We ran vdW-DF on ordered GaAs0.25Sb0.75 (Fmm2, orthorhombic) (Amm2 chemical order, 50% hetero-pairs) (remark: doubtful: it includes the strain energy of another functional's geometry) and found that its total energy with respect to the Pmm2-ordered phase is -1.304 meV atom⁻¹. We ran MACE-MPA-0 (machine-learned potential) on La2YLuO6 (P2_1/c, monoclinic) ((001)-plane biaxial strain: +3%, cell clamped out of plane) and found that its elastic strain energy is 26.24 meV atom⁻¹ and its ⟨σ∥⟩ (tension positive) is 8.576 GPa.